Calculated properties

Calculations on NiGeSe (F$\bar{4}$3m) (wavelength: 633, thickness: 10) with PBEsol, for the best-conducting or the mean polarisation yield a lowest plasmon energy ħω_p (highest-conductivity or averaged polarization) of 19.49 eV.

Calculations on ScNiSi$_2$ (Cmcm) with r2SCAN, for the best-conducting or the mean polarisation yield a lowest plasmon energy ħω_p (highest-conductivity or averaged polarization) of 18.11 eV.

Calculations on CaPd (Cmcm) with r2SCAN, for the best-conducting or the mean polarisation yield a lowest plasmon energy ħω_p (highest-conductivity or averaged polarization) of 6.87 eV.

With r2SCAN, for the best-conducting or the mean polarisation, we obtain for Mg$_5$HgGa$_3$Al (R3m) a lowest plasmon energy ħω_p (highest-conductivity or averaged polarization) of 12.92 eV.

With PBE, for the best-conducting or the mean polarisation, we obtain for YMg3Au4 (Im-3m) (wavelength: 633, thickness: 10) a lowest plasmon energy ħω_p (highest-conductivity or averaged polarization) of 6.91 eV.

Calculations on Mo$_3$Si$_2$ (P4/mbm) with r2SCAN, for the best-conducting or the mean polarisation (remark: above a zero of ε1 at 0.91 eV that is too damped to count) yield a lowest plasmon energy ħω_p (highest-conductivity or averaged polarization) of 22.71 eV.

With r2SCAN+rVV10, for the best-conducting or the mean polarisation, we obtain for NaBa$_2$O (Cmme) (wavelength: 633, thickness: 10) a lowest plasmon energy ħω_p (highest-conductivity or averaged polarization) of 3.09 eV.

With r2SCAN, for the best-conducting or the mean polarisation, we obtain for NaCu2S2 (Pnnm) a lowest plasmon energy ħω_p (highest-conductivity or averaged polarization) of 2.04 eV.

With PBEsol, for the best-conducting or the mean polarisation, we obtain for MgAuAl$_2$ (Cmcm) (wavelength: 250, thickness: 10) a lowest plasmon energy ħω_p (highest-conductivity or averaged polarization) of 14.25 eV.

Calculations on Pt2GaAl3 (Pn-3m) with r2SCAN+rVV10, for the best-conducting or the mean polarisation yield a lowest plasmon energy ħω_p (highest-conductivity or averaged polarization) of 3.00 eV.

With r2SCAN+rVV10, for the best-conducting or the mean polarisation, we obtain for BiScSe$_2$ (R$\bar{3}$m) (wavelength: 633, thickness: 10) a lowest plasmon energy ħω_p (highest-conductivity or averaged polarization) of 1.37 eV and a threshold energy for interband transitions to give ε″ = 1 (most conductive or averaged polarisation) of 1.22 eV.

With PBEsol, for the best-conducting or the mean polarisation, we obtain for LiGa$_2$Al$_2$ (I4/mmm) (wavelength: 250, thickness: 10) (remark: above a zero of ε1 at 1.36 eV that is too damped to count) a lowest plasmon energy ħω_p (highest-conductivity or averaged polarization) of 13.39 eV.

Calculations on K2Au (I4/mcm) with r2SCAN, for the best-conducting or the mean polarisation yield a lowest plasmon energy ħω_p (highest-conductivity or averaged polarization) of 1.39 eV.

With r2SCAN+rVV10, for the best-conducting or the mean polarisation, we obtain for Ta$_2$BS$_2$ (P$\bar{3}$m1) a lowest plasmon energy ħω_p (highest-conductivity or averaged polarization) of 22.36 eV.

With PBEsol, for the best-conducting or the mean polarisation, we obtain for Au$_2$GaAl$_3$ (Pn$\bar{3}$m) (wavelength: 633, thickness: 10) (remark: above a zero of ε1 at 1.89 eV that is too damped to count) a lowest plasmon energy ħω_p (highest-conductivity or averaged polarization) of 15.78 eV.

With PBEsol, for the best-conducting or the mean polarisation, we obtain for Pd2GaAl2 (P-3m1) (wavelength: 633, thickness: 10) (remark: above a zero of ε1 at 2.77 eV that is too damped to count) a lowest plasmon energy ħω_p (highest-conductivity or averaged polarization) of 15.92 eV.

With PBE, for the best-conducting or the mean polarisation, we obtain for CaPt$_2$Ga$_2$ (I4/mmm) (wavelength: 633, thickness: 10) a lowest plasmon energy ħω_p (highest-conductivity or averaged polarization) of 12.94 eV.

With r2SCAN, for the best-conducting or the mean polarisation, we obtain for NaRe$_2$O$_6$ (Fm$\bar{3}$m) (wavelength: 633, thickness: 10) a lowest plasmon energy ħω_p (highest-conductivity or averaged polarization) of 2.63 eV.

With r2SCAN, for the best-conducting or the mean polarisation, we obtain for CsAu$_3$ (R$\bar{3}$m) (remark: above a zero of ε1 at 4.52 eV that is too damped to count) a lowest plasmon energy ħω_p (highest-conductivity or averaged polarization) of 5.87 eV.

With r2SCAN+rVV10, for the best-conducting or the mean polarisation, we obtain for SrZnH (Pnma) (remark: above a zero of ε1 at 2.43 eV that is too damped to count) a lowest plasmon energy ħω_p (highest-conductivity or averaged polarization) of 9.20 eV.

With PBE, for the best-conducting or the mean polarisation, we obtain for Y$_2$MgSn$_2$ (P4/mbm) (wavelength: 300, thickness: 10) a lowest plasmon energy ħω_p (highest-conductivity or averaged polarization) of 12.96 eV.

With r2SCAN, for the best-conducting or the mean polarisation, we obtain for CaGaSi (P6$_3$/mmc) (remark: above a zero of ε1 at 0.94 eV that is too damped to count) a lowest plasmon energy ħω_p (highest-conductivity or averaged polarization) of 13.70 eV.

Calculations on V$_3$PN (Cmcm) with r2SCAN+rVV10, for the best-conducting or the mean polarisation yield a lowest plasmon energy ħω_p (highest-conductivity or averaged polarization) of 22.40 eV.

Calculations on BaMgIn$_3$ (I$\bar{4}$m2) with r2SCAN, for the best-conducting or the mean polarisation (remark: above a zero of ε1 at 1.02 eV that is too damped to count) yield a lowest plasmon energy ħω_p (highest-conductivity or averaged polarization) of 10.59 eV.